Simulation summary

Compound, Symmetry, Method, Energy of mixing from ZnSe and CdSe in the F-43m structure [meV/atom]
ZnCdSe2, P-4m2, PET-OMAD-S+D3(BJ) (machine-learned potential), 11.23